DFT results

Task: estimate the HSE06 on r²SCAN geometries result for a Ga atom (bonded to 4 O; 3.61 Å from the defect) at an O vacancy (charge 0; the missing O was bonded to 3 In; nearest metals In at 1.7 Å, In at 2.1 Å, In at 2.4 Å, Ga at 2.9 Å and Ga at 3.5 Å) in melt-quenched amorphous InGaZnO₄ (quench rate 3 K/ps) (remark: such values missed their lab check; a learned potential made the glass).
Answer: ⁷¹Ga quadrupole coupling C_Q (eQV_zz/h) 12.5 MHz